DFT results

Calculations on the etch step (*O)SiF3 + CHF3(g) → *OCHF2 + SiF4(g) (CHF3 breaking the last Si-O back bond; once the site has reacted with 2 HF) on a-SiO2 with 4.1 F atoms/nm² (Si site with initial Si-F bond lengths of 1.56, 1.57 and 1.57 Å and Si-O of 1.60 Å, cleavage of the 1.60 Å bond, 1.45 nm² surface cell) with transition-state theory on HSE06-D3(BJ)//r2SCAN+rVV10 with a ωB97M-V cluster correction (remark: r2SCAN+rVV10 missed its lab check on barriers; a lower path may exist; one patch of a glass that a learned potential made; one site of one small amorphous model; the surface is metastable, as it has a lower form) yield a log10 of the forward rate per vacant site (s⁻¹) from the gas at a reactant partial pressure of 1 Torr and 25 °C of -49.4, a log10 of the forward rate per vacant site (s⁻¹) from the gas at a reactant partial pressure of 1 Torr and 250 °C of -27.8, a log10 of the forward rate per vacant site (s⁻¹) from the gas at a reactant partial pressure of 1 Torr and 600 °C of -16.1, a log10 of the rate constant in s⁻¹ for passage from the adsorbed state through the TS at 25 °C of -42.6, a log10 of the rate constant in s⁻¹ for passage from the adsorbed state through the TS at 250 °C of -19.6 and a log10 of the rate constant in s⁻¹ for passage from the adsorbed state through the TS at 600 °C of -7.3. With r2SCAN+rVV10//rev-vdW-DF2, we obtain for the reaction Pt(CH2CHCH2)2* → Pt(CH2CHCH2)* + CH2CHCH2* on Si-terminated PtSi(011) (axes b < a < c) precovered with 5.7 I per nm² (simulation cell of 1.58 nm² in the surface plane) (remark: the same calculation in rev-vdW-DF2 missed its lab check on clean surfaces' barriers; the surface itself rearranges; the layer rearranges into a higher form than its reference, and a lower one may exist; an adsorbed state may be short-lived) an activation energy from the adsorbed reactant of 0.28 eV. With r2SCAN+rVV10, we obtain for layered La-doped Pca2₁ HfO2, La on 6.25% of cation sites filling adjacent cation planes ⊥ b in turn, with compensating vacancies on 1.56% of O sites (Hf30La2O63 cell at zero stress, coherent polarization reversal in which polar layers become spacers and vice versa) (remark: another path to the same state is lower) a V‡ per cation site of 35.94 Å³ and a calculated band gap E_g (at the transition state) of 4.0 eV. With r2SCAN, we obtain for cleavage through a sheet of P on N sites in the (10-10) plane of GaN (P63mc) (wurtzite structure, 1.51 P per nm² or 1 per 4 primitive cells of the plane, neutral cell, cut between atomic planes 1.84 Å apart, with Ga and N outermost on both sides) (remark: on a k-mesh that may miss the band edges) a calculated band gap of the widely separated, unrelaxed cleaved halves of 0.30 eV. Calculations on an ordered monolayer of the silanetriol C6H8O3Si (O-H* + R-Si(OH)3 → O-Si(OH)2R* + H2O, R = phenyl) on hydroxylated wurtzite ZnO(0001), with 5.6 bridging OH per nm² (surface density 3.7 molecules per nm², 2 in each cell) with optB88-vdW on rev-vdW-DF2 geometries (remark: this kind of calculation missed its lab check; the polar slab has an unscreened field; such changes were mostly too negative; the silanes aren't cross-linked; protons moved, so the layer isn't quite the equation's product; includes a rearrangement of the surface) yield a Φ_coated − Φ_uncoated (step in E_vac at zero band bending) of 1.32 eV. With HSE06, we obtain for Al on La's site next to a vacancy of O in hexagonal La2O3 (P-3m1) (charge +1, spin 1/2, on the O site with 6 La at a mean 2.73 Å, about Cs symmetry, nucleus: O with 1 Al at 1.80 Å and 3 La at 2.52 to 2.68 Å, 5.4 Å from the atom with the most spin, mean of 2 alike) an a_iso(¹⁷O) of -7.33 MHz, an anisotropic ¹⁷O hyperfine coupling constant b (A∥ = a + 2b) of -1.44 MHz, an e²qQ/h for ¹⁷O of -1.55 MHz, a quadrupolar asymmetry parameter η_Q of 0.46, a spin density integrated over the atom's Voronoi cell of 0.041 electrons and a net s-electron spin within the atom's projector augmented-wave sphere of 0.001 electrons. Calculations on a Ga atom (bonded to 4 O; 3.45 Å from the defect) at interstitial H (charge -1; as H on metal; nearest metals Zn at 1.7 Å, In at 2.0 Å, Ga at 3.0 Å, In at 3.3 Å and Zn at 3.4 Å) in In-Ga-Zn oxide (amorphous, 3:2:1 metal atomic ratio) with LAK on r2SCAN geometries (remark: such values missed their lab check; a learned potential made the glass; usually not the lowest form at this charge; includes a lasting rearrangement of the glass) yield a gallium-71 quadrupolar coupling C_Q of -21.8 MHz. With rev-vdW-DF2//r2SCAN+rVV10, we obtain for the reaction O-H* + SiH3Me → O-SiH2Me* + H2 (first ligand exchange) on hydroxylated monoclinic HfO2(-111), with 2.3 terminal OH and 2.3 bridging OH per nm² (periodic cell with a 1.31 nm² cross section) (remark: not checked against measurements) a reactant adsorption energy (negative if bound) of -0.53 eV, an overall reaction energy ΔE (isolated reactants → isolated products) of -0.97 eV, an overall reaction energy at the most favourable site found (isolated reactants → isolated products) of -1.14 eV, a ΔE (separated reactants → adsorbed products, before desorption) of -1.14 eV and a desorption energy of the gaseous byproduct of 0.17 eV. With RPBE//rev-vdW-DF2, we obtain for cyclo[CH2CH2CH2CH2CH2CH2] adsorbed on Pt(111) (remark: the same calculation in rev-vdW-DF2 missed its lab check) an adsorption energy (negative values indicate binding) of 0.33 eV and an energy of formation from CH4(g) and H2(g) of 5.05 eV. With rev-vdW-DF2 with HSE06 band edges, we obtain for the point defect Fe_Zn in MgZnSe2 (P-4m2) (ordered alloy, elemental reference states for all atomic chemical potentials) (remark: not checked against measurements) a defect formation enthalpy with the Fermi energy at midgap of 1.57 eV and a favoured charge state with the Fermi energy at the middle of the band gap of 0.00 e. With r2SCAN, we obtain for vacancy-mediated migration of titanium in rhodium aluminide (Pm-3m) (replacing rhodium, with a rhodium-site vacancy as its partner) a Q_Bader(Ti), lowest-energy state of 0.95 e, a m_Ti, lowest-energy state of 1.14 μB, a ΔV_rel (ground state) of 1.1 Å³, a minimum Ti-Al distance in the ground state of 2.64 Å and a minimum Ti-Rh distance in the ground state of 2.95 Å. Calculations on the F_O-N_O associate in rutile tin dioxide (P4_2/mnm) (charge +1, spin 1/2, about C2v symmetry, nucleus: O with 3 Sn at 2.05 to 2.09 Å, 2.9 Å from the atom with the most spin, mean of 4 alike) with HSE06 yield a ¹⁷O HFC principal value A_ii (lowest in magnitude) of 0.28 MHz, a principal component of A(¹⁷O) with the second-largest magnitude of 0.77 MHz, an oxygen-17 hyperfine interaction tensor eigenvalue farthest from zero of -7.84 MHz and a core contribution to the ¹⁷O Fermi contact term of 1.83 MHz.